Calculated properties

| Crystal | Symmetry | System | Theory | Remark | Segregation energy per Ag atom from the bulk to the relaxed fracture surface (negative for an embrittler) [eV] | Relaxed (W_sep − W_sep,pure)/W_sep,pure [%] |
|---|---|---|---|---|---|---|
| Mo | Im-3m, no. 229 | cleavage fracture on a (100) plane decorated with Ag_Mo substitutional defects, 2.52 Ag atoms/nm² (1 per 4 primitive surface cells), charge-neutral supercell, cleaved between atomic layers 1.58 Å apart | DFT (r2SCAN) | this method missed its lab check; r2SCAN probably overstates the clean faces' magnetism | -2.83 | -16.8 |